DFT results

Calculations on Nb₄AlSiC₂ (space group #187) with MACE-MPA-0 (machine-learned potential) (remark: without LO-TO splitting) yield a highest Γ-point phonon frequency of 509 cm^-1.
Calculations on LaCoH6 (space group R-3m) (-0.5% biaxial strain in the (0001) plane) with DFT-LDA (remark: without LO-TO splitting) yield a highest Γ-point phonon frequency of 1955 cm^-1.
With DFT (PBEsol), we obtain for Mn₂FeSn (space group #216) (remark: doubtful; without LO-TO splitting) a highest Γ-point phonon frequency of 266 cm^-1.
With r2SCAN meta-GGA, we obtain for Y₃ScO₆ (space group #148) (uniaxial [112̄0] strain of +1%) (remark: without LO-TO splitting) a highest Γ-point phonon frequency of 631 cm^-1.
With r²SCAN+D3(BJ)-ATM, we obtain for LiAgIn2S4 (space group I-4) (remark: without LO-TO splitting) a highest Γ-point phonon frequency of 365 cm^-1.
Calculations on YAgZrS₄ (space group #74) with PET-OMAD-S+D3(BJ) (machine-learned potential) (remark: without LO-TO splitting) yield a highest Γ-point phonon frequency of 357 cm^-1.
Calculations on SrAg₅ (space group #191) (biaxially strained by +1.5% in the (112̄0) plane) with CHGNet 0.3.0 (machine-learned potential) (remark: without LO-TO splitting) yield a highest Γ-point phonon frequency of 171 cm^-1.
Calculations on Pt₃PdSi₂ (space group #21) with DFT (PBEsol) (remark: without LO-TO splitting) yield a highest Γ-point phonon frequency of 387 cm^-1.